Simulation summary

alpha-quartz O₂Si, Hf_Si-Mg_Si pair, in its lowest form at each charge by DFT (r2SCAN) (remark: the supercell may bias an open shell's anisotropy; depends on the cell's size; not checked against measurements) -> rate of change of the formation energy with equibiaxial tensile strain in (001), charge -1, Fermi level at the top of the valence band -180 meV/%, minimum ∂E_form/∂ε over orientations, uniaxial tension along [100] with lateral relaxation, charge state -1, Fermi level at E_v -117 meV/%, strain coefficient of the formation energy (tension positive) for uniaxial loading along [100] with free lateral relaxation, most positive over orientations, charge -1, Fermi level at E_V -52 meV/%
aminated m-HfO₂(001) with 3.8 bridging NH₂/nm² and 3.8 bridging OH/nm², O atom (in CHO2; bonded to C, and to 2 Hf of the surface) of reacted HCOOH (split into CHO2 (on Hf) and H (on N)), coverage 0.95 per nm² by HSE06 ΔSCF on r²SCAN+rVV10 geometries (remark: not checked against measurements; the surface is metastable, as it has a lower form; other products may be lower) -> O 1s BE shift (reference: O attached to C in HCOOH vapor) -1.74 eV